N_Pt defect 1.0 Å beneath the Si-terminated (011) surface of PtSi, unit cell with b < a < c, N leaves the site during geometry optimization by BEEF-vdW on rescaled rev-vdW-DF2 geometries (remark: the same calculation in rev-vdW-DF2 missed its lab check on pure metals) => substitution energy of N for Pt (N referenced to gas-phase NH3 minus 3/2 H2, Pt to solid Pt) 2.08 eV, impurity segregation energy, E(this site) − E(same site type 4.0 Å deep) -0.08 eV